Computed values

Li₂PdBr₆ (P-31m), neutral hydrogen at an interstitial site (Hᵢ), 27-atom simulation cell, with respect to the elemental phases; HSE06+D3(BJ) (remark: doubtful: it includes the strain energy of another functional's geometry); formation energy 0.36 eV